Simulation summary

Sc2Ru3Cu3C2 [Pmmm] | DFT (PBE) | volume 13 Å³/atom